Computed values

Compound  Space group  System  Method  Remark  Result
Ba$_{4}$La$_{3}$F$_{17}$  P1  Zr$_{\mathrm{La}}$, Wyck. 1a, frac. coords. 0.2 0.89 0.35  r2SCAN with HSE06 band edges  -  (0/+1) charge transition level above the VBM 6.38 eV; (0/+1) charge transition level below the CBM 1.89 eV; (-3/-2) charge transition level above the VBM 7.81 eV; (-3/-2) charge transition level below the CBM 0.47 eV
(111)-oriented C15 NaAu$_{2}$ surface  -  half a plane of Au termination above Na  r2SCAN meta-GGA  -  workfunction 3.5 eV
LiAl(NH$_{2}$)$_{4}$ (lithium aluminium amide)  P2$_{1}$/c  Al$_{\mathrm{Li}}$  HSE06 hybrid DFT  further charges may be stable  (+1/+2) charge transition level above the VBM 3.34 eV; (+1/+2) charge transition level below the CBM 1.66 eV; (0/+1) charge transition level above the VBM 3.82 eV; (0/+1) charge transition level below the CBM 1.19 eV
(110)-oriented BaAuGa surface  P2$_{1}$3  Ba termination above BaAuGa  r2SCAN meta-GGA  -  workfunction 2.3 eV
Cd4Te3Se  P-43m  (110) surface, ending in Cd over 2 Te and, on the other side, ending in Cd2TeSe over Cd  r2SCAN+rVV10  -  average surface energy 0.38 J/m2; average tensile surface stress (τ$_{11}$ + τ$_{22}$)/2 0.3 N/m
MoSeS  P-3m1  Se vacancy, in the growth that favours it most  r2SCAN+rVV10 with HSE06 band edges  -  formation energy at the VBM for charge state 0 1.67 eV; formation energy at the VBM for charge state -1 2.49 eV; formation energy at the VBM for charge state -2 3.94 eV
La3Mo4O16F  P-1  F vacancy, in the growth that favours it most  r2SCAN with HSE06 band edges  further charges may be stable  formation energy (E$_{F}$ = E$_{g}$/2) -0.01 eV
(112)-oriented Rb$_{2}$Co$_{3}$S$_{4}$ surface  Ibam  half a plane of Co termination above RbS, from the bulk band edges  HSE06 hybrid DFT  -  ionization potential (IP) 5.0 eV
CsSb(PO4)2  P-3  Cl on O's site, site 2d at 1/3 2/3 0.15  r2SCAN with HSE06 band edges  -  number of unpaired electrons in the +1 charge state 0.00; number of unpaired electrons in the 0 charge state 1; number of unpaired electrons in the -1 charge state 0.00
(010)-oriented Y$_{3}$SiTe$_{2}$ surface  Immm  Y$_{3}$SiTe$_{2}$ termination above Y$_{3}$SiTe$_{2}$  r2SCAN+rVV10  -  Δz of surface Te (positive away from the slab center) 0.22 Å; Δz of surface Si (positive away from the slab center) -0.08 Å
Pd(S$_{0.75}$Se$_{0.25}$)$_{2}$  Pbca  random solid solution  r2SCAN+rVV10  -  formation enthalpy -0.3 eV/atom
AlN  P63mc  C migration by the interstitial mechanism, wurtzite, charge -2  r2SCAN meta-GGA  In r2SCAN a form with the displaced host atom further from the guest, or the host further rearranged, lies up to 0.1 eV below the lowest compact form  barrier to long-range migration in three dimensions 1.75 eV